First-principles data

Nb2S (P4/nmm), +3% uniaxial strain along [110]; rVV10; electronic density of states near the Fermi level (within about 0.2 eV): 0.669 states/eV per atom; strain energy per atom: 10.76 meV per atom; axial stress under uniaxial loading (tensile positive): 6.523 GPa
TiCoSi (P-62m); DFT (PBEsol); electronic density of states near the Fermi level (within about 0.2 eV): 0.717 states/eV per atom